Computed values

formula & space group & system & theory & remark & result \\
\hline
NbVO$_5$ & P4/nmm & - & SevenNet-l3i5+D3(BJ) (machine-learned potential) & without LO-TO splitting & highest zone-center phonon 950 cm-1 \\
ZrNb$_2$VN$_4$ & Pmm2 & tungsten substituting for niobium (site 1 of 2), on 1 of 8 sublattice sites & r²SCAN & - & density of states within about 0.4 eV of the Fermi level 0.361 states/eV per atom \\